Calculated properties

According to harmonic transition-state theory on optB88-vdW//rev-vdW-DF2, CH3OH(a) → CH3O(a) + H(a) on Ru(0001) precovered with 1.3 2,4-dimethylpentadienyl/nm² (1.59 nm² cell, dmpd: 2,4-dimethylpentadienyl) (remark: the same calculation in rev-vdW-DF2 missed its lab check on clean surfaces' barriers) has a log10 of the forward rate constant in s⁻¹ (200 °C) of 9.4, a log10 of the forward rate constant in s⁻¹ (300 °C) of 10.0, a log10 of the forward rate constant in s⁻¹ (400 °C) of 10.4 and a log10 of the backward rate constant in s⁻¹ (300 °C, per site at unit coverages) of 4.5.
At the r2SCAN level, an O atom (bonded to 4 In; 3.15 Å from the defect) at an O vacancy (charge 0; the missing O was bonded to 2 In and 1 Ga; nearest metals In at 1.7 Å, Ga at 1.8 Å, In at 2.6 Å, Zn at 3.7 Å and Ga at 3.8 Å) in amorphous phase of In-Ga-Zn-O with 10:1:1 cation stoichiometry (remark: such values missed their lab check; a learned potential made the glass) shows a quadrupole coupling C_Q of ¹⁷O of -3.34 MHz and a field-gradient asymmetry η of 0.44.
At the r2SCAN level, an O atom (bonded to 3 In; 3.44 Å from the defect) at interstitial H (charge -1; as H on metal; nearest metals Zn at 1.6 Å, Zn at 1.8 Å, Zn at 2.9 Å, In at 2.9 Å and In at 3.1 Å) in amorphous indium zinc oxide with an atomic In:Zn ratio of 2:1 (remark: such values missed their lab check; a learned potential made the glass; usually not the lowest form at this charge) shows a quadrupole coupling C_Q of ¹⁷O of 4.40 MHz and a field-gradient asymmetry η of 0.41.
At the binary-encounter-Bethe (BEB) theory on G0W0 levels//ωB97X-D3(BJ) level, gaseous InF(NH2) (name: amidofluoroindium) (remark: not checked against measurements) shows an electron energy at the peak of the ionization cross section of 90 eV.
At the DD-r2SCAN level, P_{Al} in AlN (aluminum nitride) (net spin 1 μB at charge +1 and 0 μB at charge 0, in a metastable form at charge 0) (remark: one charge is never the lowest (negative U)) shows a transition level above valence band (+1/0) of 4.04 eV and a transition level below conduction band (+1/0) of 2.60 eV.
According to optB88-vdW//rev-vdW-DF2, CO adsorbed on Si-terminated NbSi2(10-12) precovered with 11.7 O per nm² (1.53 nm² cell) (remark: the same calculation in rev-vdW-DF2 missed its lab check on clean surfaces; the surface itself rearranges; the layer rearranges into a higher form than its reference, and a lower one may exist; the layer has a lower arrangement that the search missed; may include a further rebuilding of the surface) has an adsorption energy (negative if bound) of -1.27 eV and a change in adsorption energy from the clean surface (positive if weaker) of 0.10 eV.
According to r2SCAN+rVV10, the reaction O-GaEt2* + O3 → O-GaEt(CH2CH2-OOOH)* (oxidant's insertion; following O-H* + GaEt3 → O-GaEt2* + C2H6; the grafted Ga is bonded to one O and one OH of the surface) on α-cristobalite SiO2(101) with 4.9 single Si-OH groups per nm² (1.63 nm² cell) (remark: not checked against measurements) has a reaction energy (from the separated reactants to the product) of -2.23 eV and a reaction energy (from the separated reactants to the product, at the best site found) of -2.52 eV.
According to r2SCAN+rVV10//rev-vdW-DF2, solid Fe(C17H23)2 (C17H23 has SMILES CC(C)(C)c1c[c-](C(C)(C)C)c2ccccc12) (molecular crystal, space group P21/c, 4 formula units per primitive cell) (remark: the same calculation in rev-vdW-DF2 missed its lab check on differences between like compounds) has a static sublimation energy (no vibrations) of 156.8 kJ/mol and a sublimation enthalpy at 298 K (estimated as the static energy minus 2RT) of 151.9 kJ/mol.
At the r2SCAN level, Zn_{Pb} in PbZrO3 (lead zirconium oxide) in Pbam (on the 4g site with 4 O neighbours at a mean 2.50 Å) shows a unpaired electrons (charge +1) of 1, a unpaired electrons (charge 0) of 0.0 and a unpaired electrons (charge -2) of 0.0.
At the HSE06-D3(BJ)//r2SCAN+rVV10 level, the etch step (*N)2(*NH)Si(CF3) + H2O(g) → (*N)2(*NH)Si(OH) + CHF3(g) (H2O replacing CF3) on β-phase Si3N4 (0001) surface functionalized with NH2 at 6.0 groups/nm² and NH at 6.0 groups/nm² (1.50 nm² cell) shows a calculated gap of the thin slab with its surface states (before the step) of 4.50 eV, a highest occupied level of the slab (before the step, relative to vacuum) of -5.23 eV, a lowest unoccupied level of the slab (before the step, relative to vacuum) of -0.74 eV, a calculated gap of the thin slab with its surface states (after the step, with any gaseous product gone) of 4.39 eV, a highest occupied level of the slab (after the step, with any gaseous product gone, relative to vacuum) of -5.08 eV and a lowest unoccupied level of the slab (after the step, with any gaseous product gone, relative to vacuum) of -0.69 eV.
At the r2SCAN level, Ta at the Σ7 (111) twist grain boundary in fcc Cu (one solute atom per 1.16 nm²) (remark: only its sign was checked against measurements) shows a Rice-Wang change in the work of separation per solute atom (negative if embrittling) (solute at its most stable site on either fracture surface) of 0.08 eV and a change in the work of separation per area (solute at its most stable site on either fracture surface) of 0.01 J/m².
According to r2SCAN, an In atom (bonded to 5 O and 1 H; to 5 O without the defect; 1.87 Å from the defect) at an O vacancy holding one H (charge +1; as H on metal; the missing O was bonded to 1 In and 2 Zn; nearest metals Zn at 1.9 Å, In at 1.9 Å, Zn at 1.9 Å, Ga at 3.5 Å and Ga at 3.7 Å) in amorphous phase of In-Ga-Zn-O with 1:2:1 cation stoichiometry (remark: such values missed their lab check, which had only other elements; a learned potential made the glass; includes a lasting rearrangement of the glass; the sign means little, as η is near 1) has a quadrupole coupling C_Q of ¹¹⁵In of 139 MHz and a field-gradient asymmetry η of 0.90.
According to rev-vdW-DF2//r2SCAN+rVV10, the ligand transfer F* + SiCl3(CH3) → Cl* + SiFCl2(CH3), which hands Cl to a top Zn atom (originally bonded to 4 F and 1 O) on surface-fluorinated wurtzite ZnO(10-10), θ(F) = 11.9 nm⁻² (1.34 nm² cell) (remark: r2SCAN+rVV10 missed its lab check on barriers; a more strongly bound state lies off this path; the surface is metastable, as it has a lower form) has an overall barrier (largest rise from any state to a later one, desorption included) of 0.60 eV.
According to HSE06 (partly with r2SCAN force constants) + T-matrix and Boltzmann transport, Pb on Ga's site in ZnInGaO4 in R3m (ordered model, charge +1, no free-carrier scattering, 1e20 defects/cm³, averaged over directions) (remark: the same calculation in r2SCAN missed its lab check on dopants that give free carriers; the real, disordered material conducts heat much less well) has a lattice thermal conductivity at 300 K (with only the defect's mass change) of 20.2 W/(m K).
According to HSE06//r2SCAN+rVV10, a single Mn adatom on monolayer WS2 under 1.5% of biaxial tension (remark: the same calculation in r2SCAN+rVV10 missed its lab check on barriers; functionals disagree on its spin) has a hopping diffusion barrier in the easiest direction of 0.096 eV.
According to RPBE//r2SCAN+rVV10, the reaction SiMe3(NMe2) → SiMe3* + NMe2* (dissociative adsorption) on clean rhodium (111) surface (0.99 nm² cell) (remark: not checked against measurements; its electronic state is in doubt; r2SCAN+rVV10's magnetism here may be an artefact) has a reaction energy (from the separated reactants to the product, at the best site found) of 0.33 eV.